First-principles data

N12 predicts that Mg2CdZn3O6 in P3m1 has a cell volume per atom of 10.0 Å³/atom.
DFT (PBEsol) predicts that Ag10PtAu in Fmmm (-1.5% biaxial strain in the (100) plane) has a cell volume per atom of 16.3 Å³/atom.